Simulation summary

formula	system	theory	remark	result
amorphous WO3 with 4.1 OH/nm² (model of the native oxide on W)	bis(cyclopentadienyl)dimethylhafnium adsorbed, surface cell area 1.46 nm²	transition-state theory on r²SCAN+rVV10	not checked against measurements; one patch of a glass that a learned potential made	activation energy for molecular desorption from the Arrhenius equation at 250 °C 0.83 eV; log₁₀ of the Arrhenius prefactor for desorption of the intact molecule, in s⁻¹, at 250 °C 17.8; log10 of the molecular desorption rate constant in s⁻¹ at 150 °C 7.9; log10 of the molecular desorption rate constant in s⁻¹ at 250 °C 9.8; log10 of the molecular desorption rate constant in s⁻¹ at 350 °C 11.1; log10 of the molecular desorption rate constant in s⁻¹ at 450 °C 12.0
a-HfO2 slab with 6.7 surface OH per nm²	HfI4 adsorbed on a full inhibitor layer of butylphosphonic acid (bound by BuPO3H2 + OH* → PC4H10O3* + H2O; 3.3 per nm²), less one molecule per cell,, surface cell area 1.19 nm²	transition-state theory on r²SCAN+rVV10	not checked against measurements; one patch of a glass that a learned potential made; with estimated vibrations	activation energy for molecular desorption from the Arrhenius equation at 250 °C 1.51 eV; log₁₀ of the Arrhenius prefactor for desorption of the intact molecule, in s⁻¹, at 250 °C 18.1; log10 of the molecular desorption rate constant in s⁻¹ at 150 °C 0.1; log10 of the molecular desorption rate constant in s⁻¹ at 250 °C 3.5; log10 of the molecular desorption rate constant in s⁻¹ at 350 °C 5.9